{"formula": "Cs2GeCl6", "sg": "Fm-3m", "case": "Ge vacancy, in the growth that favours it most", "xc": "r²SCAN+rVV10 with HSE06 band edges", "formation energy with the Fermi level at midgap [eV]": 5.14}